First-principles data

Al (space group Fm-3m), Y on Al's site at the 1/2⟨110⟩ edge dislocation, Burgers vector 1/2⟨110⟩, line along ⟨112⟩, glide plane (111), one defect per 9.8 Å of line by PBEsol (remark: the same calculation in r2SCAN missed its lab check) -> defect–dislocation binding energy, positive for attraction 0.83 eV
amorphous In-Ga-Zn oxide (In:Ga:Zn = 1:3:6), Ga atom (bonded to 4 O; 2.76 Å from the defect) at an O vacancy holding one H (charge -1; as H on metal; the missing O was bonded to 2 Ga and 1 Zn; nearest metals Ga at 1.8 Å, Zn at 2.0 Å, Ga at 2.4 Å, Zn at 2.5 Å and Zn at 3.1 Å) by r²SCAN (remark: not checked against measurements; a learned potential made the glass; it may ionize in a larger cell; metals trap two of the electrons, and in HSE06 such forms are almost never as stable as charge +1; without the cell's charged background, about 0.2 eV higher per unit of positive charge; with the core hole its sign may differ) -> initial-state contribution to the Ga 1s binding energy shift from the average over Ga atoms in the defect-free film 0.32 eV, initial-state Ga 1s core-level shift (CLS) from the same atom's binding energy in the pristine structure -0.19 eV
YNi2Si2 (space group I4/mmm) by RPBE (remark: not checked against measurements) -> product of bulk resistivity and electron mean free path for current along a, with constant mean free path 12.2 ×10⁻¹⁶ Ω m², c-axis ρ₀λ figure of merit in the constant-mean-free-path approximation 8.13 ×10⁻¹⁶ Ω m², direction-averaged ρ₀λ product (constant mean free path approximation) 10.4 ×10⁻¹⁶ Ω m²
amorphous SiO2 surface with 4.1 F atoms per nm², MoCl5 adsorbed, A = 1.45 nm² per cell by transition-state theory on optB88-vdW//r²SCAN+rVV10 (remark: not checked against measurements; one patch of a glass that a learned potential made; the slab has a lower form) -> Arrhenius activation energy Ea,des for desorption of the intact molecule, T = 250 °C 0.72 eV, base-10 logarithm of the rate constant for desorption of the intact molecule in s⁻¹ at 150 °C 8.6, base-10 logarithm of the rate constant for desorption of the intact molecule in s⁻¹ at 250 °C 10.3, base-10 logarithm of the rate constant for desorption of the intact molecule in s⁻¹ at 350 °C 11.4, base-10 logarithm of the rate constant for desorption of the intact molecule in s⁻¹ at 450 °C 12.1
adsorbed Rh(CH2CHCH2)2 on Rh(111) by r²SCAN+rVV10//rev-vdW-DF2 (remark: the same calculation in rev-vdW-DF2 missed its lab check; the slab's lower magnetic state isn't used) -> formation energy relative to Rh(s), CH4(g) and H2(g) 5.27 eV
amorphous In-Ga-Zn-O (In:Ga:Zn = 4:1:1), O atom (bonded to 2 In and 1 Ga; 3.73 Å from the defect) at interstitial H (charge -1; as a hydroxyl; nearest metals Ga at 2.4 Å, In at 2.6 Å, In at 2.7 Å, In at 2.8 Å and In at 3.2 Å) by r²SCAN (remark: not checked against measurements; a learned potential made the glass; metals trap two of the electrons, and in HSE06 such forms are almost never as stable as charge +1; includes a lasting rearrangement of the glass; without the cell's charged background, about 0.2 eV higher per unit of positive charge; with the core hole its sign may differ) -> initial-state contribution to the O 1s binding energy shift from the average over O atoms in the defect-free film -0.14 eV, initial-state O 1s core-level shift (CLS) from the same atom's binding energy in the pristine structure 0.10 eV
amorphous In-Ga oxide (In:Ga = 1:1), Ga atom (with a share of the trapped electrons; neighbours O at 1.84, 1.91 and 1.92 Å; nearest metal In at 2.62 Å; 1.52 Å from the defect) at an O vacancy (charge 0; the missing O was bonded to 2 In and 1 Ga; nearest metals Ga at 1.5 Å, In at 1.7 Å, In at 2.7 Å, Ga at 3.1 Å and Ga at 3.2 Å) by LAK ΔSCF on r²SCAN geometries (remark: not checked against measurements; a learned potential made the glass) -> Ga 2p core-level shift (CLS) from the mean Ga binding energy in the pristine film -0.28 eV
amorphous Si3N4 with F and NH surface densities of 4.3 and 4.3 nm⁻², respectively, etch step (*N)2SiF2 + HF(g) + HF(g) → (*N)SiF3 + *NH + HF(g) (HF breaking the Si-N back bond, with a second HF as the proton's relay; once the site has reacted with 1 HF), site: Si, initial bonds: F 1.58 Å, F 1.58 Å, N 1.72 Å, N 1.74 Å, bond broken: 1.72 Å, cell area: 1.16 nm² by r²SCAN+rVV10 (remark: one patch of a glass that a learned potential made; one site of one small amorphous model; the saddle covers only part of the step; the surface is metastable, as it has a lower form) -> Si-F distance at the transition state (a bond that the reaction forms) 2.16 Å, F-H distance at the transition state (a bond that the reaction forms) 1.24 Å, N-H distance at the transition state (a bond that the reaction forms) 1.13 Å, F-H distance at the transition state (a bond that the reaction breaks, shorter of two) 1.07 Å, F-H distance at the transition state (a bond that the reaction breaks, longer of two) 1.35 Å, scissile Si–N bond length in the transition structure 1.84 Å
gaseous SiCl2(NHtBu)⁺, cation of: (tert-butylamido)dichlorosilicon by ωB97M-V//ωB97X-D3(BJ) -> ground-state spin multiplicity (2S + 1) 1
unimolecular decomposition of AsHCl2(g) to AsHCl(g) and Cl(g) by ωB97M-V//ωB97X-D3(BJ) (remark: not checked against measurements) -> bond dissociation energy (BDE) at 0 K 3.16 eV
(OH + H)/Si(100)-(2×1) (1 OH and 1 H per dimer, all OH on the same side of the row), inhibitor layer of aniline (bound by aniline → C6H6N* + H*, opening a bond of the surface), A = 1.18 nm² per cell by rev-vdW-DF2//r²SCAN+rVV10 (remark: r2SCAN+rVV10 missed its lab check on layers' densities and losses; this layer may not form) -> number of molecules per unit area at saturation (until sites run out or further molecules gain over 0.5 eV less than the first) 2.5 molecules per nm²
TiN(001)/a-Al2O3/TiN(001) MIM structure with 5.2 added oxygen atoms per nm², Al atom (bonded to 4 O at 1.78 to 1.80 Å; 3.2 Å into the amorphous Al2O3 from the electrode's outer plane) in a stack by LAK ΔSCF on r²SCAN geometries (remark: atoms' shifts narrowly missed their lab check; one small model of the interface; the stack has a lower, rebuilt form; the oxide's binding energies are probably too high) -> Al 2p binding energy relative to the Fermi level, calibrated to one measured line 74.14 eV
gaseous SiH2, name: silylene by r²SCAN-D4//ωB97X-D3(BJ) -> IE_ad 8.87 eV
bare ruthenium(0001), reaction C6H13S* → C6H12 + SH* at a full inhibitor layer of hexanethiol (bound by HexSH → C6H13S* + ½ H2; 5.7 per nm²), A = 1.57 nm² per cell by optB88-vdW//r²SCAN+rVV10 (remark: r2SCAN+rVV10 missed its lab check on layers' densities and losses; a lower path may exist) -> Ea 1.65 eV
clean NiAl(110) surface, surface Ni atom (bonded to 6 Al and 4 Ni, and to Cl of the adsorbate; 0.2 Å below the adsorbate-free surface's top heavy atom; one of 3 alike) beside reacted WCl6 (split into Cl4W (on Al and Ni) and 2 × Cl (on Al and Ni)), 1.08 nm⁻² coverage by PBEsol ΔSCF on r²SCAN+rVV10 geometries (remark: its lab check passed, but had no case like this; other products may be lower) -> Ni 2p3/2 binding energy (referenced to the Fermi level, calibrated to one measured line) 852.55 eV, Ni 2p3/2 binding energy shift relative to the substrate peak -0.32 eV
amorphous In-Ga-Zn-O (In:Ga:Zn = 1:1:2), O atom (neighbours Zn at 1.96 Å (which has 4 O), In at 2.05 Å (4 O), In at 2.14 Å (5 O); 2.45 Å from the defect) at an O vacancy (charge +2; the missing O was bonded to 2 In and 1 Ga; nearest metals In at 2.2 Å, Ga at 2.5 Å, In at 2.5 Å, Zn at 3.4 Å and In at 3.9 Å) by r²SCAN with a full core hole (remark: such values missed their lab check; a learned potential made the glass; includes a lasting rearrangement of the glass) -> chemical shift of the O K absorption edge onset vs. the same atom with the defect absent -0.14 eV, O K-edge absorption centroid shift relative to the same atom without the defect -0.22 eV
Si–Si bond cleavage in the silicon cluster model SiH2(SiH3)-SiH3 by OH⁻ in the presence of N(CH3)4⁺ in aqueous solution, associative reaction path, 1 M etchant as a preformed complex, 3 added explicit waters by LC-ωPBE-D3(BJ)/SMD//B3LYP-D4 (remark: this method missed its lab check; the change with temperature is unreliable) -> log10 of the per-bond transition state theory rate in s⁻¹ at 80 °C with 1 M preformed etchant complex 1.3
reaction SiH2N(C(CH3)(NCH(CH3)2))(CH(CH3)2)* → iPr-amd* + SiH2* on Ni/Si-terminated NiSi(010) (axes b < a < c), iPr-amd: N,N'-diisopropylacetamidinate by harmonic transition-state theory on rev-vdW-DF2 (remark: this method missed its lab check on barriers) -> log10 kf(200 °C) in s⁻¹ 4.9, log10 kf(300 °C) in s⁻¹ 6.3, log10 kf(400 °C) in s⁻¹ 7.2, 300 °C reverse rate constant per site at unit coverages, log10(k/s⁻¹) 0.8
gas-phase reaction of MoCl4 with NH3 giving the oxidative-addition product MoH(NH2)Cl4 by r²SCAN-D4//ωB97X-D3(BJ) (remark: the same calculation in ωB97M-V missed its lab check on transition metals' reaction enthalpies; a species has a lower, rearranged form) -> enthalpy of reaction at 298 K 77.3 kJ mol⁻¹
lithium interstitial in amorphous InGaZnO4, charge state q = +1, arithmetic mean over cells by r²SCAN (remark: a learned potential made the glass) -> QTAIM charge of Li at the start of migration 0.90 e, net spin moment at the initial site of the migration path 0 μ_B, first-neighbor distance of Li at the starting point of the migration path 1.89 Å, strain energy of the glass in the initial state of migration 0.78 eV
MgO, palladium replacing magnesium by r²SCAN -> net atomic charge of Pd from Bader analysis, defect charge state +2 1.40 e, net atomic charge of Pd from Bader analysis, defect charge state +1 1.16 e, net atomic charge of Pd from Bader analysis, defect charge state 0 0.88 e, net atomic charge of Pd from Bader analysis, defect charge state -1 0.39 e, net atomic charge of Pd from Bader analysis, defect charge state -2 -0.23 e
B4Rh8Zn5 (space group Cmmm), relaxed using the r2SCAN functional, c the shortest axis and b the longest by PBEsol + Boltzmann transport with a constant mean free path (remark: not checked against measurements) -> transverse orbital magnetoresistance Δρ/ρ at Bλ = 100 T nm (averaged over three axes) 2.9 %, transverse orbital magnetoresistance Δρ/ρ at Bλ = 1000 T nm (averaged over three axes) 68 %, orbital Δρ/ρ (B ∥ I, three-axis average, Bℓ = 100 T nm) 1.4 %, orbital Δρ/ρ (B ∥ I, three-axis average, Bℓ = 1000 T nm) 25 %
(001)-oriented TiO2/HfO2 superlattice in the rutile structure, 1 and 1 cation planes in turn, stress-free, space group Cmm2, the ideal rutile cell's axes a ≤ b, single domain at 0 K and fixed strain by LDA (remark: the same calculation in r2SCAN+rVV10 missed its lab check; the cell is polar, so this may be a frozen ferroelectric's response; undoped rutile TiO2 comes out much too soft) -> smallest principal component of the static permittivity tensor 33.2, second-largest eigenvalue of the total (electronic + ionic) dielectric tensor 36.4, static relative permittivity εr (maximum principal value) 38.8
amorphous In-Ga-Zn oxide (In:Ga:Zn = 3:1:2), O atom (neighbours Zn at 1.89 Å (which has 4 O), In at 2.06 Å (5 O), In at 2.14 Å (5 O), In at 2.52 Å (6 O); 3.4 Å from the defect) at an O vacancy (charge 0; the missing O was bonded to 2 In, 1 Ga and 1 Zn; nearest metals In at 1.5 Å, In at 1.7 Å, Ga at 2.3 Å, Zn at 2.9 Å and Ga at 3.4 Å) by r²SCAN (remark: such values missed their lab check; a learned potential made the glass; includes a lasting rearrangement of the glass; the sign means little, as η is near 1) -> oxygen-17 quadrupolar coupling C_Q -2.29 MHz, asymmetry ηQ of the quadrupole coupling tensor 0.96